{"formula": "orthorhombic HfSi(001) contact on orthorhombic P₂O₅(100)", "xc": "r2SCAN+rVV10 with HSE06 band edges", "remark": "this method failed a lab check: a barrier's change between two metals on one substrate", "electron barrier [eV]": 0.686, "hole barrier [eV]": 6.92}